DFT results

Compound  Space group  System  Theory  Result  experiment
TlAuS2  Pmmm, No. 47  -  HSEsol  magnetic moment per atom 0.0 μB/atom  -
SrTa2O3(BO3)2  R32  -  DD-r2SCANH with spin-orbit coupling  calculated Eg 6.7 eV  -
Mg2ThSe4  Cccm, No. 66  -  r2SCAN+rVV10  modulus of rigidity 27 GPa; Young's modulus 70 GPa  -
Na3CaNi4O8  C2/m, No. 12  -  r2SCAN  V/N 10 Å3/atom  -
Gd2Ni7  R-3m, No. 166  -  r2SCAN  maximum on-site magnetic moment 7.12 Bohr magnetons; saturation magnetisation μ_0M_s 1.17 T; magnitude of the spin polarisation of the Fermi-level density of states 51 %; energy of the lowest non-ferromagnetic order relative to the ferromagnetic state -30 meV per magnetic atom  Gd2Ni7 (phase not stated): saturation moment per atom 1.406 μB
HfZrOs4  P-3m1  -  r2SCAN  crystal density 17.16 g/cc; E_hull (compound itself excluded from the hull) 43 meV atom⁻¹; cohesion energy 7.85 eV/atom; electronic DOS g(EF) 0.82 per eV per atom  -
CeAgSi  P6_3mc, No. 186  -  r2SCAN  crystal density 6.66 g/cc; E_hull (compound itself excluded from the hull) -42 meV atom⁻¹; cohesion energy 4.39 eV/atom; electronic DOS g(EF) 0.12 per eV per atom  -
Mg3TeSe2  R3m, No. 160  compare: mixture  LDA against the same mixture  ΔE_LDA vs. competing-phase mixture 55 meV atom⁻¹  -